* triclinic Sb2Te5O16F8 (space group P1), (001)-oriented surface: r2SCAN+rVV10 semi-local DFT electron affinity (EA) 7.49 eV, depth of the valence band maximum below the vacuum level in semilocal DFT 9.95 eV
* monoclinic ScOI (space group C2/m), (100)-oriented surface: r2SCAN+rVV10 semi-local DFT electron affinity (EA) 3.64 eV, depth of the valence band maximum below the vacuum level in semilocal DFT 5.94 eV